First-principles data

transition-state theory on r²SCAN+rVV10 (no better than guessing on published processes) gives the initial uptake of tetrakis(dimethylamido)titanium with no inhibitor on pair of bare Ru(0001) and, as its reference, amorphous SiO$_{2}$ with 4.1 OH/nm² (p$_{precursor}$ = 10 Pa) (remark: this method missed its lab check on sticking probabilities; first steps on ideal surfaces, not a film's selectivity; one patch of a glass that a learned potential made; the slab has a lower form; this approach missed its lab check on selectivity; uptake on Ru(0001) may be too high; uptake on SiO2 may be too high) a log10 uptake rate on Ru(0001) minus log10 uptake rate on SiO$_{2}$ at 150 °C of 0.0, a log10 uptake rate on Ru(0001) minus log10 uptake rate on SiO$_{2}$ at 250 °C of 0.0 and a log10 uptake rate on Ru(0001) minus log10 uptake rate on SiO$_{2}$ at 350 °C of 0.6.